Calculated properties

SZn [P6$_{2}$22], hydrogen at an interstitial site ($\mathrm{H_{i}}$)
functional: r2SCAN+rVV10, against HSE06's band edges
position of the defect's donor level below E$_{CBM}$: 0.73 eV
acceptor energy level E$_{A}$ measured from the top of the valence band: 2.07 eV
depth ΔE of the deepest defect level from the closer of E$_{c}$ and E$_{v}$: 0.73 eV

Ge$_{8}$N$_{32}$Si$_{7}$Zn$_{16}$Zr [P1]
functional: r2SCANh
theoretical bandgap energy: 3.91 eV

F$_{9}$K$_{2}$Nb$_{3}$ [C2/m]
functional: HSE
theoretical min. direct gap: 2.25 eV

defect chalcopyrite CdGa2Te4 [I-4]
functional: HSE06+D3
theoretical bandgap energy: 1.84 eV

N$_{2}$PrTi [Pmmn]
functional: r²SCAN
crystallographic density D$_{x}$: 6.57 g/cc
energy relative to competing phases: 46 meV atom⁻¹
N(E$_{F}$): 0.37 per eV per atom

CaCuGe2O6 [C2/c]
functional: r²SCAN
Wulff shape elongation: 1.24
flatness of the crystal's equilibrium form: 1.17
proportion of the equilibrium particle surface occupied by the dominant facet type: 34 %
area-weighted mean surface energy from the Wulff construction: 0.88 J/m²
formation energy at a particle size of 5 nm: -1.846 eV atom⁻¹
Wulff shape sphericity Ψ: 0.91

InNaSe$_{2}$ [R$\bar{3}$m], no spin
functional: r2SCAN+rVV10
crystallographic density D$_{x}$: 5.19 g/cc
cohesive energy (E$_{coh}$): 3.31 eV atom⁻¹

KBa [R-3m]
functional: r²SCAN
formation energy: 0.02 eV atom⁻¹